tetragonal Na2BiH (space group I4mm, #107) was studied in MS2, where its cell volume per atom equals 26.9 Å^3/atom.